Computed values

According to DFT-r2SCAN, Mo substituting for Al at the Σ11 (113)[1-10] symmetric tilt grain boundary in L12 Al3Sc (most stable site, one solute atom per 1.11 nm²) has a solute-to-nearest-Al distance for the Mo solute of 2.81 Å, a solute-to-nearest-Sc distance for the Mo solute of 2.89 Å, a q_Bader of the Mo solute of -1.22 e and a V_Vor(Mo solute) of 17.3 Å3.